DFT-r2SCAN predicts that B1 Li2 Na1 O3 [Pmmn] (element: Li) (remark: may include the filling of a band) has a binding energy of the loosest Li atom of 3.88 eV and a voltage for the loosest Li atom of 3.88 V.